Calculated properties

compound  space group  system  functional  remark  d(Ru–O) of the most stretched bond at tensile strain ε = 0% [Å]  d(Ru–O) of the most stretched bond at tensile strain ε = 1% [Å]  d(Ru–O) of the most stretched bond at tensile strain ε = 2.5% [Å]
ruthenium dioxide  P42/mnm  rutile-type structure, uniaxial tension along [110], other stresses relaxed  r2SCAN  run without spin, though a magnetic state lies lower at the highest stress  1.934  1.950  1.972